First-principles data

regular zinc-oxygen bond near the interface of amorphous Al₂O₃ on amorphous InGaZn₄O₇, 0.1 Å into the amorphous InGaZn4O7 from interface 2, total charge 0, reaction: Zn-O + H2O → Zn-OH + H-O by r2SCAN (remark: one path at one site in one model; the bonds that change differ from those named; an end point may not be fully relaxed; more than one step, with one saddle converged; the path dips below its end; only H's modes are counted, with one too many at the saddle; not checked against measurements) -> ZPE correction to E_a,fwd with ordinary hydrogen (protium) -0.005 eV, forward-barrier shift from zero-point motion with deuterium -0.004 eV, ΔZPE‡_rev (H) -0.004 eV, ΔZPE of the reverse barrier with deuterium -0.003 eV, ZPE correction to the reaction energy (H) -0.001 eV, ZPE correction to the reaction energy (D) -0.001 eV
V_S near the a-HfO₂/1L-WS₂ interface, 1.5 Å into the monolayer WS2 from interface 1, total charge 0, reaction: the S vacancy + H2 → 2 H on its cations by r2SCAN+rVV10 (remark: one path at one site in one model; only H's modes are counted; not checked against measurements) -> ZPE correction to E_a,fwd with ordinary hydrogen (protium) 0.014 eV, forward-barrier shift from zero-point motion with deuterium 0.010 eV, ΔZPE‡_rev (H) -0.041 eV, ΔZPE of the reverse barrier with deuterium -0.029 eV, ZPE correction to the reaction energy (H) 0.055 eV, ZPE correction to the reaction energy (D) 0.039 eV
Si•(O₂Si) dangling bond near the Si(001)/SiO₂ boundary in interface model 2, 0.9 Å into the amorphous SiO2 from interface 1, total charge +1, reaction: Si-H + H on an anion → bare Si + H2 by r2SCAN (remark: one path at one site in one model; the bonds that change differ from those named; the reactants have a lower arrangement; only H's modes are counted; the same calculation in HSE06 missed its lab check) -> ZPE correction to E_a,fwd with ordinary hydrogen (protium) -0.132 eV, forward-barrier shift from zero-point motion with deuterium -0.093 eV, ΔZPE‡_rev (H) 0.073 eV, ΔZPE of the reverse barrier with deuterium 0.052 eV, ZPE correction to the reaction energy (H) -0.205 eV, ZPE correction to the reaction energy (D) -0.145 eV
regular O atom near the a-Al₂O₃/a-In₃GaZn₂O₈ interface, 1.1 Å into the amorphous In3GaZn2O8 from interface 1, total charge +1, reaction: O-H → H on another O, sought towards the channel's middle by r2SCAN (remark: one path at one site in one model; may include a change elsewhere in the stack; only H's modes are counted; not checked against measurements) -> ZPE correction to E_a,fwd with ordinary hydrogen (protium) -0.131 eV, forward-barrier shift from zero-point motion with deuterium -0.092 eV, ΔZPE‡_rev (H) -0.132 eV, ΔZPE of the reverse barrier with deuterium -0.094 eV, ZPE correction to the reaction energy (H) 0.002 eV, ZPE correction to the reaction energy (D) 0.001 eV